DFT results

Rb2NpCl8 (No. 2) by r2SCAN+rVV10 => calculated bandgap energy 1.76 eV
PdAu2F8 (No. 14) by r2SCAN shifted to the HSE06 gap => n_∞ 1.84, high-frequency relative permittivity 3.39, n(589 nm) 1.91, Δn(λ → ∞) 0.326, birefringence Δn at 589 nm 0.380, Abbe value 14